Calculations on Mg solute in IrO2 in P42/mnm (rich limits set by the pure elements or spontaneous vacancies, ignoring other compounds) with optB86b-vdW on r²SCAN geometries (remark: the same calculation in r2SCAN missed its lab check; this route is in doubt) yield an equilibrium activation energy of diffusion by Ir vacancies, from its most stable site (Ir-rich) of 7.90 eV and an equilibrium activation energy of diffusion by Ir vacancies, from its most stable site (O-rich) of 5.06 eV.